Calculated properties

We ran ωB97X-D3(BJ) on the initial complex of WH2Cl3 with BH3 on the gas-phase ligand-exchange pathway to WH3Cl2 + BH2Cl (S = 1/2) and found that its Hirshfeld partial charge summed over the first reactant's atoms is -0.06 e and its spin density summed over the first reactant's atoms is 0.98.